| compound | symmetry | theory | remark | heat of formation [eV per atom] |
|---|---|---|---|---|
| MgCd$_4$Te$_5$ | #166 | HSE06 hybrid DFT | doubtful: it includes the strain energy of another functional's geometry | -0.50 |